Calculated properties

a-InGaZnO (In:Ga:Zn = 2:1:2), O atom (neighbours Ga at 1.90 Å (which has 4 O), Zn at 2.07 Å (5 O), In at 2.08 Å (4 O), Zn at 2.08 Å (3 O); 2.57 Å from the defect) at interstitial H (charge -1; as H on metal; nearest metals Zn at 1.6 Å, In at 2.1 Å, In at 2.6 Å, In at 3.0 Å and In at 3.4 Å); LAK ΔSCF on r2SCAN geometries (remark: not checked against measurements; a learned potential made the glass; usually not the lowest form at this charge; without the cell's charged background, about 0.2 eV higher per unit of positive charge); core-level O 1s binding-energy shift (relative to its element's mean in the defect-free film): -0.04 eV
a-InZnO (In:Zn = 2:1), O atom (neighbours Zn at 1.86 Å (which has 4 O), Zn at 1.90 Å (4 O), In at 2.09 Å (6 O); 2.34 Å from the defect) at interstitial H (charge -1; as H on metal; nearest metals In at 1.9 Å, In at 2.0 Å, Zn at 2.5 Å, Zn at 2.8 Å and In at 3.0 Å); LAK ΔSCF on r2SCAN geometries (remark: not checked against measurements; a learned potential made the glass; usually not the lowest form at this charge; without the cell's charged background, about 0.2 eV higher per unit of positive charge); core-level O 1s binding-energy shift (relative to its element's mean in the defect-free film): -0.65 eV
tetragonal hafnium silicate (#141), pair made of Hf-site La and a missing O atom (La$_{Hf}$–V$_{O}$), charge +1, atom: O with 2 Si at 1.66 to 1.75 Å and 1 Hf at 2.30 Å, 4.2 Å from the defect; r2SCAN ΔSCF (remark: such values missed their lab check); core-level O 1s binding-energy shift (relative to the perfect crystal): 1.63 eV; initial-state part of the O 1s shift (relative to the perfect crystal): 1.43 eV; final-state (screening) part of the O 1s shift (relative to the perfect crystal): 0.20 eV
β-gallium oxide, pair made of Ga-site Ca and Ga-site Hf (Ca$_{Ga}$–Hf$_{Ga}$), charge 0, on the Ga site with 6 O at 1.94 to 2.07 Å, atom: O with 2 Ga at 1.86 to 2.02 Å, 1 Hf at 2.09 Å and 1 Ca at 2.35 Å, 2.1 Å from the defect; r2SCAN ΔSCF (remark: such values missed their lab check); core-level O 1s binding-energy shift (relative to the same site in the perfect crystal): -0.07 eV; core-level O 1s binding-energy shift (relative to the mean over O's sites in the perfect crystal): 0.03 eV; initial-state part of the O 1s shift (relative to the same site in the perfect crystal): -0.23 eV; final-state (screening) part of the O 1s shift (relative to the same site in the perfect crystal): 0.16 eV
a-InGaZnO (In:Ga:Zn = 2:1:3), O atom (of a hydroxyl; neighbours In at 2.12 Å (which has 4 O), In at 2.32 Å (5 O), In at 2.60 Å (6 O); H at 0.973 Å; 0.97 Å from the defect) at interstitial H (charge +1; as a hydroxyl; nearest metals In at 2.5 Å, In at 2.7 Å, In at 2.8 Å, Zn at 2.9 Å and Zn at 3.1 Å); HSE06 ΔSCF on r2SCAN geometries (remark: a learned potential made the glass; without the cell's charged background, about 0.2 eV higher per unit of positive charge); core-level O 1s binding-energy shift (relative to its element's mean in the defect-free film): 1.97 eV
hydroxylated hexagonal La$_2$O$_3$(0001) surface at a coverage of 10.0 OH nm⁻², O atom (bonded to H and C, and to La of the surface; donating an H bond to O) of intact adsorbed hexafluoroacetylacetone (enol), coverage 0.83 per nm²; PBEsol ΔSCF on r2SCAN+rVV10 geometries (remark: its lab check passed, but had no case like this; one of several forms of this termination; the surface is metastable, as it has a lower form; the substrate's O line converged slowly; a bond of the surface opens; a little less sure, as it converged slowly); core-level O 1s binding-energy shift (relative to the substrate's own line): 3.86 eV
a-Al$_2$O$_3$/a-SiO$_2$ stack, O atom (bonded to 2 Si at 1.73 to 1.77 Å and 1 Al at 1.81 Å; 3.3 Å from the defect's centre; 1.4 Å into the amorphous SiO2 from the interface) at an O vacancy with added H (charge +3; 0.6 Å into the amorphous Al2O3 from the interface) in a stack; r2SCAN ΔSCF on HSE06 geometries (remark: atoms' shifts narrowly missed their lab check; one small model of the interface; includes a wider rearrangement of the stack; atoms move off their sites; the passivant doesn't stay bonded at the defect; includes this model's interface dipole); core-level O 1s binding-energy shift (relative to the mean line inside the amorphous Al2O3 without the defect): 4.11 eV
(100)-oriented orthorhombic Hf$_{0.5}$Zr$_{0.5}$O$_2$ on amorphous SiO$_2$, O atom (bonded to 1 Si at 1.61 Å, 1 Zr at 2.17 Å and 1 Hf at 2.49 Å; 2.9 Å from the defect's centre; 0.2 Å into the amorphous SiO2 from the interface) at an O vacancy with added Cl (charge 0; spin moment 1 μB; 0.6 Å into the orthorhombic Hf0.5Zr0.5O2 from the interface) in a stack; HSE06 ΔSCF (remark: atoms' shifts narrowly missed their lab check; one small model of the interface; the alloy is an ordered stand-in; the mean of any spin-split line; includes this model's interface dipole); core-level O 1s binding-energy shift (relative to the mean line inside the orthorhombic Hf0.5Zr0.5O2 without the defect): 0.48 eV